Computed values

Q: What does PBEsol ΔSCF on r2SCAN+rVV10 geometries give for a surface Mo atom (bonded to 2 O and 10 Mo, and to F of the adsorbate; 1.1 Å below the adsorbate-free surface's top heavy atom; one of 2 alike) beside reacted XeF2 (split into Xe (with no bond to the surface) and 2 × F (on Mo)) on Mo(110)-(2×1) with 0.5 ML of O in threefold hollow sites (coverage 0.89 per nm²) (remark: its lab check passed, but had no case like this; other products may be lower)?
A: The E$_B$(Mo 3d5/2) (E$_F$ = 0, calibrated to one experimental line) is 228.34 eV and the binding energy offset of the molybdenum 3d5/2 photoemission peak from the substrate's own peak is 0.44 eV.

Task: estimate the r2SCAN ΔSCF on r2SCAN+rVV10 geometries result for a Mo atom (in ClMoO2; bonded to 2 O and Cl, and to O of the surface) of reacted MoO2Cl2 (split into ClMoO2 (on O) and Cl (on Ga)) on amorphous InGaZnO4 with 6.9 OH per nm² (coverage 0.86 per nm²) (remark: its lab check passed, but had no case like this; one small patch, and a learned potential made the glass; the surface is metastable, as it has a lower form; its calibration, in a metal, may not carry over; other products may be lower; less sure, as electrons probably drifted into a level that the hole pulls down; functionals disagree widely; less sure for a transition metal in a compound).
Answer: Mo 3d5/2 core ionization energy (relative to the vacuum level of the surface with no adsorbate, calibrated using one experimental peak) 237.48 eV